First-principles data

Q: What does r²SCAN give for the Sc interstitial (Sc_i) in Nb4N5 (space group I4/m) (remark: with one Nb atom pushed out of its site)?
A: The volume that one added Sc atom takes up is 8.4 Å³.